Simulation summary

Task: estimate the an estimate of Ce³⁺'s light (r2SCAN+U ΔSCF and a learned potential's force constants) result for erbium aluminum garnet (Er3Al5O12).
Answer: estimated Stokes shift of Ce³⁺ 0.24 eV and estimated width of each of Ce³⁺'s two emission bands at 300 K 212 meV